When CoRu₇ (space group Pmmm) (+0.8% biaxial strain in the (001) plane) is calculated with GGA-PBE, the magnetic moment is 0.1 μB/atom.

When AlCo₂Si₂ (space group P-3m1) is calculated with GGA-PBE (remark: doubtful: it includes the strain energy of another functional's geometry), the formation energy is -0.4 eV/atom.

We ran PBE+U on Nb₂Cr₂PbO₉ (space group Cmc2₁) and found that its lattice constant a is 24.26 Å, its lattice constant b is 5.627 Å and its lattice constant c is 5.568 Å.

We ran GGA-PBEsol on Zn₅HgSTe₅ (space group P3m1) and found that its bulk modulus is 50 GPa.

When ordered W₀.₆Mo₀.₄ (space group Fmmm) is calculated with GGA-PBE, the volume is 16 Å³/atom.

When MgAgAs-type PtTiGe (+1.6% biaxial strain in the (001) plane, other dimensions held) is calculated with PET-MAD-S 1.6+D3(BJ) (machine-learned potential), the energy relative to the unstrained cell is 9.374 meV/atom and the mean in-plane stress, positive in tension is 5.259 GPa.

When ZrTiO4 (space group Cmmm) (+1% biaxial strain in the (001) plane, other dimensions held) is calculated with GGA-PBEsol, the hole mass (harmonic mean over directions) is 2.148 m_e, the energy relative to the unstrained cell is 2.845 meV/atom and the mean in-plane stress, positive in tension is 4.372 GPa.

We ran LAK on HfSnO4 (space group P-4m2) (remark: doubtful: it includes the strain energy of another functional's geometry) and found that its formation energy is -2.9 eV/atom.